Computed values

Cl6 In1 K4 Tl1 [C2/m]
functional: MS0
E_mix (ref. K2TlCl3 and K2InCl3, both Immm): 0.002 meV per atom

Ga1 La2 Ni2 [C2/c], (010) surface, film thickness 11.0 Å
functional: DFT (PBEsol)
work function φ: 3.04 eV

Fe2 Pt3 [Fdd2], (010) surface, film thickness 9.7 Å
functional: MS-PBEl
remark: doubtful: the cells may differ in a second way, such as a distortion that only some of them made, so their differences needn't come from the stated change
density of states within about 0.2 eV of the Fermi energy: 0.837 states/eV per atom
spin polarization P close to the Fermi level: -45.74 %
largest local magnetic moment (spin contribution): 3.264 Bohr magnetons

B2 Ga2 O7 Sr1 [R32], point defect Al_{B}, substitution level 1/8
functional: HSE06 hybrid DFT
substitution energy: 0.56 eV

Mg4IrCu [P4/mmm], neutral Mg-on-Cu antisite, 24-atom cell, from the pure elements
functional: HSE06 hybrid DFT
remark: doubtful: it includes the strain energy of another functional's geometry
E_f: 0.75 eV

Pt7Al [Fm-3m], Hg substituting for Al, 1 in 4
functional: BEEF-vdW
substitution energy: 2.53 eV

ordered Al0.25In0.75N [Amm2]
functional: HSE06 hybrid DFT
V/N: 14.7 Å³ per atom

Bi1 F6 Hg1 Na1 [P3], point defect H_{i}^×, 27-atom cell, chemical potentials of the pure elements
functional: SevenNet-0+D3(BJ) (machine-learned potential)
E_f: -0.79 eV

wurtzite zinc(II) selenide, point defect Mo_{Zn}, substitution level 1/18
functional: r2SCAN meta-GGA
cell parameter a: 4.012 angstrom
lattice constant c: 6.572 angstrom
average bond length at the dopant site (4 nearest neighbors): 2.495 angstrom
relative change in mean atomic volume: 0.646 %

Cd4MgSTe4 [P1]
functional: HSE06 hybrid DFT
theoretical electronic band gap: 1.67 eV

ordered FrBr0.8I0.2 [Immm], (100) surface, film thickness 5.2 Å
functional: PET-MAD-S 1.6+D3(BJ) (machine-learned potential)
surface energy σ: 0.19 J/m2

Ca1 Ga1 Si1 Sr1 [Amm2], point defect Sc_{Ca}, substitution level 1/7
functional: r2SCAN meta-GGA
substitution energy: 0.23 eV

Ag1 O3 Se1 [P21/m], freestanding sheet, 2L
functional: HSE03
theoretical electronic band gap: 0.00 eV

rutile-type iridium dioxide, point defect Sc_{Ir}, substitution level 1/8
functional: WC
remark: doubtful: it includes the strain energy of another functional's geometry
substitution energy: -6.48 eV

Ag1 In1 Mg14 [P4/mmm]
functional: r2SCAN meta-GGA
cell parameter a: 6.260 angstrom
lattice constant c: 8.959 angstrom

LaCuO3 [R-3c], Co substituting for Cu, 1 in 8
functional: DFT (PBEsol)
remark: doubtful
substitution energy: -1.43 eV

Ag3PO4 (silver(I) phosphate) [R3c], point defect Ge_{P}, substitution level 1/8
functional: HSE06 hybrid DFT
remark: doubtful: it includes the strain energy of another functional's geometry
substitution energy: 4.93 eV

As3 Cs1 Mg2 Zn2 [P-4m2], point defect V_{Mg}^×, 32-atom cell, chemical potentials of the pure elements
functional: DFT-LDA
remark: doubtful: it includes the strain energy of another functional's geometry
E_f: 2.64 eV

NdCo2As2 [I4/mmm], (101) surface, 3.7 Å film
functional: DFT (PBEsol)
density of states within about 0.2 eV of the Fermi energy: 1.450 states/eV per atom
spin polarization P close to the Fermi level: -5.77 %
largest local magnetic moment (spin contribution): 3.044 Bohr magnetons

As5 Hf1 La4 [I4], (100) surface, film thickness 9.4 Å
functional: optB88-vdW
work function φ: 3.02 eV

CdHg2Zn2Se5 [F222], Sb substituting for Se (next to 2 Hg and 2 Zn), 1 in 15
functional: DFT (PBEsol)
substitution energy: 1.73 eV

Lu1 O12 Sb5 Te1 [P1]
functional: r²SCAN+D3(BJ)
remark: doubtful
harmonic mean of the directional hole effective masses: 2.974 m_0

Au1 Ca1 Ga1 In1 [Cmc21], (010) surface, film thickness 15.8 Å
functional: DFT (PBEsol)
surface energy σ: 0.76 J/m2

O1 Sc6 Zr2 [C2/m]
functional: TM
density of states within about 0.2 eV of the Fermi energy: 1.486 states/eV per atom